Computed values

compound, symmetry, case, method, remark, Franck-Condon photoionization energy for electron release from charge -1 [eV]
cubic Y2O3, Ia-3, "Sc on Y's site, on the Y site with 6 O neighbours at a mean 2.28 Å, net spin 0 μB at charge 0 and 1 μB at charge -1", DD-r2SCAN, such values missed their lab check, 2.07